Computed values

With PET-OMat-S (machine-learned potential), we obtain for Cs3KSc4Te8 (Imm2, #44) a cell volume per atom of 35.8 A^3/atom.
Calculations on the (100) surface of CaTl2Br4 (C2/m) (12.2 Å film) with SevenNet-0 (machine-learned potential) yield a surface energy γ of 0.05 J/m2.
Calculations on gallium on the aluminum site (Ga_Al) in In3AlPAs3 (Pmm2, #25) (1 in 4) with MACE-MPA-0+D3(BJ) (machine-learned potential) yield a substitutional energy of 0.32 eV.
Calculations on ordered IrI2.5Br0.5 (Cm, #8) with rev-vdW-DF2 yield a cell volume per atom of 33.0 A^3/atom.
Calculations on a neutral N interstitial in LaScGa6 (P4/mmm) (32-atom cell) with SOGGA yield a D(E) averaged from about 0.4 eV below to about 0.4 eV above EF of 0.446 states/eV per atom.
With LDA, we obtain for the (110) surface of CrTi2Te4 (C2/m) (10.8 Å film) a work function of 4.77 eV.
With PET-OMAD-S (machine-learned potential), we obtain for germanium on the carbon site (Ge_C) in Al2CS (P-4m2, #115) (1 in 8) a substitutional energy of 1.09 eV.
Calculations on sulfur on the chlorine site (S_Cl) (site 2 of 2) in RbCl (R3m, #160) (12.5% S) with r²SCAN (remark: doubtful: differences from other cells or methods may come from unequal k-meshes, smearings or other settings) yield a largest on-site spin moment of 0.866 μ_B.
With GGA-PBEsol, we obtain for ZrTi2Mn (P4/mmm, #123) a cell volume per atom of 16.0 A^3/atom.
With r2SCAN+SOC, we obtain for a neutral tantalum-on-aluminum antisite defect (Ta_Al) (site 1 of 2) in TaPt12Al3 (P4/mmm, #123) (32-atom cell) a D(E) averaged from about 0.4 eV below to about 0.4 eV above EF of 0.351 states/eV per atom.
With HSE, we obtain for the (100) surface of InGa2P2Sb (Imm2) (8.1 Å film) a calculated smallest direct gap of 1.474 eV.
Calculations on Li3PTe2Se2 (Pc, #7) with r²SCAN yield a static dielectric constant ε0 of 7.7.